Calculated properties

GGA-PBEsol gives TiO₂ anatase ((112) film at +0.5% biaxial strain, space group C2/c, the ideal anatase cell's axes a ≤ b, single domain at 0 K and fixed strain) (remark: the same calculation in r2SCAN+rVV10 missed its lab check) a lowest principal static permittivity of 29.9, a middle principal static permittivity of 63.6 and a highest principal static permittivity of 66.2.